Calculated properties

Formula  Space group  Method  Remark  Result  measured
Cd(0001)/Y2O3(110)  -  r2SCAN+rVV10  -  shortest distance across 2.30 Å; interface dipole 1.62 eV  -
monolayer WSSe (Se side down) on VS2  -  r2SCAN+rVV10 with HSE06 band edges  this method failed a lab check: a barrier's change between two contacts, against spectra  electron barrier 1.91 eV; hole barrier 0.0248 eV  -
F-43m ZnSe(100) on Fd-3m ZnGa2O4(100), fit 2  -  r2SCAN+rVV10 with HSE06 band edges  -  valence offset (film less substrate) 2.79 eV; conduction offset (film less substrate) 0.713 eV  -
Hf2ReZn  Fm-3m, #225  r²SCAN  -  shear modulus 69 GPa; Young's modulus 183 GPa  -
ScS(100)/Ti2AlN(0001), coincidence cell 2  -  r2SCAN+rVV10  -  work of separation 2.60 J/m²; shortest distance across 2.50 Å; contact potential -2.14 eV  -
Cu(100)/CdO(100)  -  r2SCAN+rVV10  this method failed a lab check: work of separation  work of separation 1.51 J/m²  -
TiSi2(010) [Cmcm]/SrO(100)  -  r2SCAN+rVV10  this method failed a lab check: work of separation  work of separation 1.98 J/m²  -
Si0.0625Ge0.9375/Si0.3125Ge0.5625Sn0.125 on Si0.375Ge0.625(001)  -  HSE06 with spin–orbit coupling  -  electron barrier from the first layer into the second -0.147 eV; hole barrier from the first layer into the second -0.0134 eV; calculated first layer's gap 0.769 eV; calculated second layer's gap 0.609 eV  -
TiNi4IrAl2  I4/mmm  r²SCAN  -  bulk modulus 209 GPa  -
BaTe(100)/Sr2Ge(100)  -  r2SCAN+rVV10  -  work of separation 0.727 J/m²; shortest distance across 3.17 Å; interface dipole 0.393 eV  -
LiTaO3(10−10)–Rh(111) interface  -  r2SCAN+rVV10  -  spacing 2.05 Å  -
monolayer PtSe2 on VTe2  -  r2SCAN+rVV10 with HSE06 band edges  this method failed a lab check: a barrier's change between two contacts, against spectra  electron barrier 0.817 eV; hole barrier 0.924 eV  -
Fm-3m NaBr(100) on C2/m Al2O3(100)  -  r2SCAN+rVV10 with HSE06 band edges  -  valence offset (film less substrate) 0.889 eV; conduction offset (film less substrate) -0.412 eV  -
MgS(100)/Si2CN4(100)  -  r2SCAN+rVV10  -  work of separation 0.676 J/m²; shortest distance across 2.02 Å; interface dipole -1.53 eV  -
ZrSiO4(100) grown on HfGeO4(112)  -  r2SCAN+rVV10 with HSE06 band edges  -  valence offset (film less substrate) -0.370 eV; conduction offset (film less substrate) -0.123 eV  -
AlF3(01-12) grown on ScTaO4(010)  -  r2SCAN+rVV10 with HSE06 band edges  -  valence offset (film less substrate) -2.92 eV; conduction offset (film less substrate) 2.04 eV  -
YGe(001)/MgO(100)  -  r2SCAN+rVV10  -  shortest distance across 2.40 Å; interface dipole 1.12 eV  -
alpha-zirconium monosilicide  -  r²SCAN  -  formation energy -0.98 eV/atom  formation enthalpy = -37 kcal/mol (FeB type, 298 K)
YPO4(100)/BaZnOS(110)  -  r2SCAN+rVV10  -  work of separation 1.02 J/m²; shortest distance across 2.00 Å; interface dipole 0.695 eV  -
Hf5Si3(10-10)/AlN(11-20)  -  r2SCAN+rVV10  -  shortest distance across 2.11 Å; interface dipole 0.617 eV  -
Hf3Ge2(111)/AlN(10-10)  -  r2SCAN+rVV10  this method failed a lab check: work of separation  work of separation 2.77 J/m²  -
TiS2/ML MoSe2  -  r2SCAN+rVV10  -  unrelaxed work of separation 0.299 J/m²; spacing 3.32 Å; work function of the contact 5.94 eV; change of vacuum level on adding the sheet -0.400 eV  -
C2/m TaAs2(20-1) on Fm-3m K2Te(110)  -  r2SCAN+rVV10  -  shortest distance across 2.72 Å; interface dipole 2.31 eV  -
In(101)/BAs(111)B  -  r2SCAN+rVV10 with HSE06 band edges  this method failed a lab check: a barrier's change between two metals on one substrate  electron barrier 1.53 eV; hole barrier 0.229 eV  -
SrSe(100) grown on ScPdSb(100)  -  r2SCAN+rVV10 with HSE06 band edges  -  valence offset (film less substrate) -2.87 eV; conduction offset (film less substrate) -0.332 eV  -
junction between In0.5625Al0.0625Ga0.375As and In0.5625Al0.4375P, coherently strained to (001)-oriented In0.3125Ga0.6875As  -  HSE06 with spin–orbit coupling  -  electron barrier from the first layer into the second 0.610 eV; hole barrier from the first layer into the second 0.688 eV; calculated first layer's gap 0.729 eV; calculated second layer's gap 2.03 eV  -
hexagonal GaN(10-10) grown on SiC(110) [F-43m], coincidence cell 3  -  r2SCAN+rVV10 with HSE06 band edges  -  valence offset (film less substrate) -0.790 eV; conduction offset (film less substrate) 0.186 eV  the interface of SiC with GaN: valence band offset = 1.02 eV (in size, on 6H-SiC, type-II), conduction band offset = 0.62 eV (in size, on 6H-SiC, type-II)
ZrC(100)/ML GaTe  -  r2SCAN+rVV10  -  unrelaxed work of separation 0.399 J/m²; spacing 3.34 Å; work function of the contact 4.10 eV; change of vacuum level on adding the sheet -0.0644 eV  -
Ca3Ti2O7(110) grown on 4H SiC(11-20)  -  r2SCAN+rVV10 with HSE06 band edges  -  valence offset (film less substrate) -2.92 eV; conduction offset (film less substrate) -2.03 eV  -
C2/m TiO(20-1) on Fm-3m SrS(100)  -  r2SCAN+rVV10  this method failed a lab check: work of separation  work of separation 0.821 J/m²  -
P42/mnm ZnF2(100) on Fm-3m HgF2(110)  -  r2SCAN+rVV10 with HSE06 band edges  -  valence offset (film less substrate) -0.276 eV; conduction offset (film less substrate) 3.39 eV  -
LiF(100)/MgSe(100)  -  r2SCAN+rVV10  -  work of separation 0.403 J/m²; shortest distance across 2.22 Å; interface dipole -1.85 eV  -